DFT results

MgAg5Hg2 (Pbam) | r²SCAN | D_calc 10.89 g/cm³ | formation energy ΔE_cp relative to the most competing phases 12 meV atom⁻¹ | atomization energy per atom 2.18 eV per atom | N(E_F) 0.26 per eV per atom
Mg2CdSe3 (Cmc2_1) | an optimally tuned hybrid (PBE-based) | tuned fraction of short-range exact exchange 38.1 % | position variance ⟨r²⟩ − ⟨r⟩² of the tuning Wannier function 2.62 Å²
AsTeSe4 (C2/m) | optB86b-vdW | D_calc 5.76 g/cm³ | formation energy ΔE_cp relative to the most competing phases 54 meV atom⁻¹ | N(E_F) 0.45 per eV per atom
rock-salt HfO | r²SCAN | volume per atom 11.8 Å3/atom